First-principles data

OFR2 gives LiZn2ScO4 (I-42m) an atomic volume of 11.9 Å^3/atom. DFT (LDA) predicts that orthorhombic NbMo (Cmmm) has an atomic volume of 16.0 Å^3/atom. hybrid DFT (HSE06) gives tetragonal CsRbCa2Bi2 (P4mm) a lattice constant a of 5.501 Å, a cell parameter along the c axis of 8.861 Å, a crystallographic density Dx of 4.437 g/cm³ and a mean nearest-neighbour distance of 3.473 Å. DFT (PBEsol) predicts that Hg3Zn3Se4Te2 (P3m1) (-4.5% uniaxial strain along [0001], other dimensions held) has an E_strain of 16.97 meV atom⁻¹ and a uniaxial stress σ (positive in tension) of -4.343 GPa. r2SCAN+D3(BJ) gives ZnInBiTe (R3m) a DOS near EF (about ±0.2 eV) of 0.026 states/eV per atom. DFT (PBEsol) gives tetragonal PtNi8 (I4/mmm) a reflectivity R(λ = 589 nm) of 70.39 %, a real refractive index (589 nm) of 2.281, an absorption index k at 589 nm of 4.478, a real refractive index (193 nm) of 1.262 and an absorption index k at 193 nm of 1.988. DFT (r2SCAN) gives rhombohedral TiNi2Si3 (R3m) (at 3 GPa) a volume change of -1.720 %. PET-OMat-S (machine-learned potential) gives Co8NiPt (P3m1) a C44 of 77.82 GPa, a polycrystalline Poisson's ratio ν (Hill average) of 0.271, a polycrystalline longitudinal elastic wave velocity vl of 5.379 km/s, a polycrystalline shear wave velocity of 3.016 km/s and a Debye temperature derived from elastic moduli of 442.7 K. DFT (r2SCAN) gives cubic CaAg (Pm-3m) a compression modulus of 40 GPa. DFT (r2SCAN) gives hexagonal AgCu3Au3In (P-6m2) (at 6 GPa) a volume change of -4.001 %. DFT (r2SCAN) predicts that trigonal Sr3Mg2Ag2Bi4 (P-3m1) has an atomic volume of 31.2 Å^3/atom. MS-B86bl gives tetragonal V2CrMo (P4/mmm) a DOS near EF (about ±0.2 eV) of 0.845 states/eV per atom and an average vF of 5.155 10⁵ m/s. DFT (PBEsol) gives LaPdSi2 (Cmcm) a Debye temperature derived from elastic moduli of 365.0 K. PBEsol+D3 predicts that orthorhombic Li2HgSiS2Se2 (Fmm2) (remark: doubtful) has a reciprocal of the direction-averaged inverse hole effective mass of 0.978 m0. rSCAN gives tetragonal SnZrO3 (P4mm) (-1% uniaxial strain along [110]) an electron band mass of 0.34 m0. PET-MAD-S 1.6 (machine-learned potential) predicts that RbBaRhF6 (F-43m) has a ΔEf of -2.98 eV atom⁻¹.